DFT results

Compound & Space group & System & Functional & Theoretical widest gap near the Fermi level [eV] & Theoretical gap between filled and empty levels [eV] \\
\hline
Na$_{2}$RbCsS$_{2}$ & P4mm, #99 & lead substitutional on sodium (Pb$_{\mathrm{Na}}$), 1 in 8 & mBEEF & 1.528 & 0.406 \\
ordered Mg$_{0.75}$Zn$_{0.25}$O & C2/m, #12 & neutral zinc self-interstitial (Zn$_{\mathrm{i}}$), 32-atom cell & DFT-PBEsol & 1.844 & 0.652 \\